Compound	Case	Functional	Result
gaseous V(OiPr)4	-	PBE0-D3(BJ)	shortest V-O distance (centre to ligand) 1.765 Å; longest V-O distance (centre to ligand) 1.785 Å; intrinsic atomic orbital charge on the central V 1.50 e; Bader charge on the central V 2.16 e
gaseous VO(OiPr)2⁻	triplet, anion of: diisopropoxooxovanadium	ωB97X-D3(BJ)	shortest V-O distance (center to ligand) 1.628 Å; longest V-O distance (center to ligand) 1.909 Å; smallest O-V-O angle 114 degrees; largest O-V-O angle 123 degrees